{"formula": "TiAuIn", "sg": "#63", "xc": "GGA-PBEsol", "remark": "doubtful: the average over energy may be far from the value at the Fermi level itself, and can even change the other way", "N(E) within ~0.4 eV of EF [states/eV per atom]": 0.929}
{"formula": "Ni2CuBi4", "sg": "P21/m", "case": "Ag substituting for Cu, 1 in 4", "xc": "GGA-PBEsol", "N(E) within ~0.4 eV of EF [states/eV per atom]": 0.405}
{"formula": "BaRh₂In₉", "sg": "#191", "case": "cadmium-for-indium substitution (Cd_In) (10-fold site), 1 out of 18", "xc": "GGA-PBEsol", "N(E) within ~0.4 eV of EF [states/eV per atom]": 0.278}
{"formula": "Ti6ZnSn", "sg": "Pm-3", "case": "neutral Sn vacancy, 32-atom cell", "xc": "r²SCAN", "N(E) within ~0.4 eV of EF [states/eV per atom]": 1.290}
{"formula": "Pd₃Ni₃AgAu₂In₆", "sg": "#146", "xc": "GGA-PBEsol", "N(E) within ~0.4 eV of EF [states/eV per atom]": 0.480, "mixing energy relative to PdNiAuIn₂ and PdNiAgIn₂ in the P3m1 structure [meV/atom]": 0.470}
{"formula": "V₃Pd₂", "sg": "#139", "case": "neutral interstitial carbon atom (Cᵢ), 25-atom supercell", "xc": "OFR2", "N(E) within ~0.4 eV of EF [states/eV per atom]": 0.874}
{"formula": "CoNiAgAl₃", "sg": "#139", "xc": "DFT-LDA", "N(E) within ~0.4 eV of EF [states/eV per atom]": 0.489}
{"formula": "MnNi₂Al₄", "sg": "#166", "case": "silver-for-nickel substitution (Ag_Ni), 1 out of 8", "xc": "HISS", "remark": "doubtful: the cells may be in different spin or electronic states, so their differences needn't come from the stated change", "N(E) within ~0.4 eV of EF [states/eV per atom]": 0.192, "spin polarization P close to the Fermi level [%]": 15.35, "total spin magnetic moment of the cell [Bohr magnetons]": 10.91}
{"formula": "Zr6C2N", "sg": "P-31m", "case": "Nb substituting for Zr, 1 in 18", "xc": "HSE", "remark": "doubtful: the cells may differ in a second way, such as a distortion that only some of them made, so their differences needn't come from the stated change", "N(E) within ~0.4 eV of EF [states/eV per atom]": 0.536}
{"formula": "Mg₁₄InBi", "sg": "#123", "xc": "MGGAC", "N(E) within ~0.4 eV of EF [states/eV per atom]": 0.375}
{"formula": "TiCrN", "sg": "#129", "xc": "r2SCAN+rVV10", "N(E) within ~0.4 eV of EF [states/eV per atom]": 0.509}
{"formula": "PdTe₄", "sg": "#2", "case": "neutral interstitial hydrogen atom (Hᵢ), 30-atom supercell", "xc": "HSE06+D3(BJ)", "N(E) within ~0.4 eV of EF [states/eV per atom]": 0.395}
{"formula": "Ba₂LiOsO₆", "sg": "#225", "xc": "r2SCAN+rVV10", "N(E) within ~0.4 eV of EF [states/eV per atom]": 0.554}
{"formula": "LaAg5", "sg": "P6/mmm", "case": "Cu substituting for Ag (6-fold site), 1 in 30", "xc": "HSE", "N(E) within ~0.4 eV of EF [states/eV per atom]": 0.499}
{"formula": "La₃NiSn", "sg": "#194", "xc": "HSE", "N(E) within ~0.4 eV of EF [states/eV per atom]": 0.802}
{"formula": "Ni₂In₃", "sg": "#164", "xc": "TM", "N(E) within ~0.4 eV of EF [states/eV per atom]": 0.352}
{"formula": "Mg₁₄CuBi", "sg": "#187", "xc": "HSE12", "N(E) within ~0.4 eV of EF [states/eV per atom]": 0.344}
{"formula": "TiMo3S8", "sg": "Pmm2", "case": "neutral S vacancy (site 1 of 4), 24-atom cell", "xc": "HSE06+D3(BJ)", "N(E) within ~0.4 eV of EF [states/eV per atom]": 0.119}
{"formula": "Mg₄Pt₂GaSi", "sg": "#187", "xc": "M11-L", "N(E) within ~0.4 eV of EF [states/eV per atom]": 0.172}
{"formula": "Hf₂TaS₄Se₂", "sg": "#156", "xc": "rVV10", "N(E) within ~0.4 eV of EF [states/eV per atom]": 0.289}
{"formula": "TaNb₄Se₂S₂", "sg": "#12", "case": "neutral selenium vacancy (V_Se), 27-atom supercell", "xc": "HSE", "N(E) within ~0.4 eV of EF [states/eV per atom]": 0.444}
{"formula": "Co10Ni5Pt", "sg": "Immm", "xc": "GGA-PBEsol", "N(E) within ~0.4 eV of EF [states/eV per atom]": 1.108, "spin polarization P close to the Fermi level [%]": -64.27, "largest local spin magnetic moment μ_spin [Bohr magnetons]": 1.683, "mixing energy relative to Co₅Pt₃ and Co₅Ni₃ in the Cmmm structure [meV/atom]": 0.766}
{"formula": "Ti₃TaNb₃C₇", "sg": "#160", "case": "nitrogen-for-carbon substitution (N_C) (site 5 of 7), 14.3% N substitution", "xc": "vdW-DF", "N(E) within ~0.4 eV of EF [states/eV per atom]": 0.335}
{"formula": "Ru4AlGe5", "sg": "Amm2", "xc": "r²SCAN", "N(E) within ~0.4 eV of EF [states/eV per atom]": 0.416, "spin polarization P close to the Fermi level [%]": 35.76, "largest local spin magnetic moment μ_spin [Bohr magnetons]": 0.633}